Computed values

r2SCAN gives a nearest-neighbor Mg_{Si}–Si_{C} pair in 4H-SiC (P63mc, hexagonal) (on the quasi-cubic site of C and the quasi-cubic site of Si, net spin 1 μB at charge -1 and 0 μB at charge -2) (remark: the pair isn't bound at some charges; such barriers missed their lab check, and real ones can be far lower) a classical barrier for electron capture at charge state -1 (configuration-coordinate diagram) of 0.07 eV, a Marcus barrier for electron capture in charge state -1 of 0.07 eV and an E_b (Marcus), hole capture, q = -2 of 2.43 eV.